Calculated properties

[HSE06] Pt5ZnSi (P4/mmm) (remark: doubtful): density of states within about 0.2 eV of the Fermi level = 0.411 states/eV per atom